Calculated properties

| formula | case | functional | remark | number of contacts per unit area between film O and electrode Cu atoms [per nm²] | min. contact length (film O to electrode Cu) [Å] | average O(film)–Cu(electrode) bond length [Å] | number of contacts per unit area between film Hf and electrode Cu atoms [per nm²] | min. contact length (film Hf to electrode Cu) [Å] | average Hf(film)–Cu(electrode) bond length [Å] |
|---|---|---|---|---|---|---|---|---|---|
| ferroelectric Pca2_1 HfO2(001) film sandwiched between Cu(111) electrodes under short-circuit conditions | 8 cation planes thick, fcc Cu strained to fit the film, abrupt single-domain model, polarization counted from cubic fluorite, at the interface that the polarization points away from | r2SCAN+rVV10 | not checked against measurements; the electrode is strained by up to 5.3% | 17.8 | 1.98 | 2.10 | 30.6 | 2.88 | 3.35 |